Calculated properties

InGaZnO4 in the amorphous state, O atom (bonded to 3 In; 3.75 Å from the defect) at an O vacancy holding one H (charge +1; as H on metal; the missing O was bonded to 1 In, 2 Ga and 1 Zn; nearest metals Zn at 2.0 Å, Ga at 2.2 Å, In at 2.3 Å, Zn at 3.3 Å and Ga at 3.4 Å)
functional: LAK on r2SCAN geometries
remark: such values missed their lab check; a learned potential made the glass; includes a lasting rearrangement of the glass
¹⁷O NMR quadrupolar coupling parameter C_Q: 4.50 MHz